When CaTe (space group F-43m) is calculated with r²SCAN+rVV10, the magnetic moment is 0.0 Bohr magnetons per atom.
When Cu₃BSe₄ (space group I4̄2m, tetragonal) is calculated with r2SCAN, the formation enthalpy is -0.2 eV/atom.
When tetragonal zircon BiVO₄ (space group I4₁/amd, tetragonal) is calculated with r2SCAN, the formation enthalpy is -2.1 eV/atom.
We ran r2SCAN on the (311̄) surface plane of Ca₂Ti₃O₈ (space group C2/m, monoclinic) and found that its ionization potential is 6.9 eV.